First-principles data

Q: What does WC give for ordered Hf$_{0.5}$Zr$_{0.5}$Si$_{2}$ in P$\bar{1}$, #2?
A: The electronic DOS in a window of about ±0.4 eV centered on the Fermi energy is 0.294 states/eV per atom.

Q: What does PBEsol+SOC give for an Al atom occupying a Fe lattice site (Al$_\text{Fe}$) in Sc$_{2}$FePt in Fm$\bar{3}$m, #225 (1 in 8)?
A: The electronic DOS in a window of about ±0.4 eV centered on the Fermi energy is 0.575 states/eV per atom, the largest local magnetic moment (spin contribution) is 0.682 μ_B and the max. abs. orbital moment on a single atom is 0.019 μ_B.